Formula; System; Functional; Remark; Adsorption energy E_ads (negative = exothermic) [eV]; Ead referenced to 0.5 Cl2 [eV]
Cl adatom on Br-terminated Si(100)-(2×1) (one Br per dimer atom); coverage 0.85 per nm²; r2SCAN+rVV10; not checked against measurements; -1.40; -0.09